| crystal | symmetry | case | method | remark | result |
|---|---|---|---|---|---|
| orthorhombic W₂Ta | Fmmm | +1.5% [010] uniaxial strain | EAM (force field) | - | ΔE vs. the undeformed cell 3.786 meV/atom; uniaxial stress (tension positive) 4.939 GPa |
| Ba2ZrTiO6 | P4mm | +2% biaxial strain in the (001) plane | DFT (PBE) | - | ΔE vs. the undeformed cell 9.810 meV/atom; direction-averaged in-plane stress σ_ip (positive for tension) 5.452 GPa |
| monoclinic ordered Sn₀.₂Ge₀.₄Si₀.₄ | Cm | +1.5% isotropic strain within the (001) plane | SevenNet-0 (machine-learned potential) | - | ΔE vs. the undeformed cell 2.682 meV/atom; direction-averaged in-plane stress σ_ip (positive for tension) 1.174 GPa |
| trigonal ordered Ga₀.₅Al₀.₅N | P3m1 | -2.25% [112̄0] uniaxial strain | DFT-LDA | - | ΔE vs. the undeformed cell 5.637 meV/atom; uniaxial stress (tension positive) -7.470 GPa |
| Al4PSb3 | Pmm2 | +2% biaxial strain in the (001) plane, other dimensions held | PET-OMat-S (machine-learned potential) | - | ΔE vs. the undeformed cell 8.082 meV/atom; direction-averaged in-plane stress σ_ip (positive for tension) 2.261 GPa |
| orthorhombic TaTiGe₂Si₂ | F222 | -2.25% [100] uniaxial strain | PET-OMat-S (machine-learned potential) | - | ΔE vs. the undeformed cell 6.359 meV/atom; uniaxial stress (tension positive) -6.058 GPa |
| cubic perovskite TiSrO₃ | - | +1.5% [111] uniaxial strain | rigid-ion Morse (force field) | - | ΔE vs. the undeformed cell 2.517 meV/atom; uniaxial stress (tension positive) 4.441 GPa |
| rhombohedral ordered Mg₀.₅Zn₀.₅O | R3m | -1.2% isotropic strain within the (0001) plane | PET-OMat-S (machine-learned potential) | - | ΔE vs. the undeformed cell 2.625 meV/atom; direction-averaged in-plane stress σ_ip (positive for tension) -2.921 GPa |
| FeCoB | Ima2 | -3% biaxial strain in the (001) plane, other dimensions held | DFT (PBE) | doubtful | ΔE vs. the undeformed cell 32.85 meV/atom |
| tetragonal NiPtHf₂Ge₂ | P4̄m2 | +1% isotropic strain within the (001) plane | DFT (PBE) | - | ΔE vs. the undeformed cell 2.283 meV/atom; direction-averaged in-plane stress σ_ip (positive for tension) 2.057 GPa |
| orthorhombic Bi₄O₄Cl₃Br | Amm2 | -1.5% isotropic strain within the (001) plane | PBE+D3(BJ) | - | ΔE vs. the undeformed cell 4.282 meV/atom; direction-averaged in-plane stress σ_ip (positive for tension) -2.325 GPa |
| tetragonal Tl₂Cs₂BrCl₅ | I4mm | -1.2% [100] uniaxial strain | DFT (PBEsol) | - | ΔE vs. the undeformed cell 0.236 meV/atom; uniaxial stress (tension positive) -0.164 GPa |
| orthorhombic W₃Ta₂ | Fmmm | +2.4% isotropic strain within the (010) plane | EAM (force field) | - | ΔE vs. the undeformed cell 24.09 meV/atom; direction-averaged in-plane stress σ_ip (positive for tension) 9.247 GPa |
| MoSeS | C2/m | -2% biaxial strain in the (100) plane | SevenNet-0+D3(BJ) (machine-learned potential) | - | ΔE vs. the undeformed cell 9.050 meV/atom; direction-averaged in-plane stress σ_ip (positive for tension) -4.644 GPa |
| tetragonal ordered GaSb₀.₅As₀.₅ | P4̄m2 | under biaxial strain of +3% in the (100) plane, other dimensions fixed | DFT-LDA | - | ΔE vs. the undeformed cell 19.29 meV/atom; direction-averaged in-plane stress σ_ip (positive for tension) 4.046 GPa |
| B3 ZnO | - | +1% isotropic strain within the (111) plane | DFT (PBE) | - | ΔE vs. the undeformed cell 1.250 meV/atom; direction-averaged in-plane stress σ_ip (positive for tension) 2.332 GPa |
| monoclinic Cd₃S₂Se | C2/m | -3.6% isotropic strain within the (001) plane | DFT (PBEsol) | - | ΔE vs. the undeformed cell 23.53 meV/atom; direction-averaged in-plane stress σ_ip (positive for tension) -5.016 GPa |
| Sn₂PbBaF₈ | - | two-dimensional crystal, strained +3% along both in-plane axes | DFT (PBE) | - | ΔE vs. the undeformed cell 7.757 meV/atom; average in-plane stress σ_2D (+ tensile, − compressive) 1.600 N/m |
| monoclinic Cu₂AgCo₅ | Pm | +0.8% isotropic strain within the (100) plane | EAM (force field) | - | ΔE vs. the undeformed cell 0.977 meV/atom; direction-averaged in-plane stress σ_ip (positive for tension) 1.602 GPa |
| tetragonal Al₃RhRu₄Ti₂ | P4mm | -1.5% isotropic strain within the (110) plane | PET-OMAD-S (machine-learned potential) | - | ΔE vs. the undeformed cell 7.666 meV/atom; direction-averaged in-plane stress σ_ip (positive for tension) -6.286 GPa |
| rhombohedral ordered AlP₀.₅As₀.₅ | R3m | +2.4% isotropic strain within the (0001) plane | DFT (PBEsol) | - | ΔE vs. the undeformed cell 12.88 meV/atom; direction-averaged in-plane stress σ_ip (positive for tension) 3.840 GPa |
| θ-TaN | P-6m2 | -3% biaxial strain in the (0001) plane | PET-MAD-S 1.6 (machine-learned potential) | - | ΔE vs. the undeformed cell 44.13 meV/atom; direction-averaged in-plane stress σ_ip (positive for tension) -23.54 GPa |
| orthorhombic SnPbSTe | Pmm2 | -1% isotropic strain within the (001) plane | r2SCAN meta-GGA | - | ΔE vs. the undeformed cell 1.700 meV/atom; direction-averaged in-plane stress σ_ip (positive for tension) -0.870 GPa |
| SnSi2Ge3 | Cc | -1.5% biaxial strain in the (001) plane | PET-MAD-S 1.6 (machine-learned potential) | - | ΔE vs. the undeformed cell 5.000 meV/atom; direction-averaged in-plane stress σ_ip (positive for tension) -2.361 GPa |